DFT results

CHgLu$_{3}$ (Pm-3m, cubic); r2SCAN; max. atomic moment 0.12 μB; magnetic polarization J 0.08 T; magnitude of the spin polarisation of the Fermi-level density of states 58 %; energy change from FM to the most stable non-FM ordering 25 meV per magnetic atom